Computed values

optB88-vdW//r²SCAN+rVV10 predicts that the reaction O-H* + RuO4 → O-RuO3(OH)* on hydroxylated (-111) surface of monoclinic HfO2 with terminal and bridging OH coverages of 2.3 and 2.3 nm⁻², respectively (slab cell with a surface area of 1.31 nm²) (remark: r2SCAN+rVV10 missed its lab check on barriers; a lower path may exist; the reference surface relaxed to a lower form; the surface rearranged as it relaxed) has a transition-state energy (relative to the separated reactants) of -0.06 eV.
rev-vdW-DF2//r²SCAN+rVV10 predicts that the reaction Hf(MeCp)2Me2 → C14H19Hf* + H* (by C-H scission; Hf(MeCp)2Me2 = dimethylbis(methylcyclopentadienyl)hafnium) at a full inhibitor layer of aniline (bound by aniline → C6H6N* + ½ H2; 2.7 per nm²) on bare W(110) (1.48 nm² cell) (remark: not checked against measurements) has a transition-state energy (relative to the separated reactants) of 0.71 eV, an activation barrier (from the adsorbed state) of 1.46 eV, a shift of the transition-state energy by the inhibitor (inhibited less uninhibited surface, each at its best site) of 2.78 eV and a reaction energy (from the separated reactants to the adsorbed products) of -0.07 eV.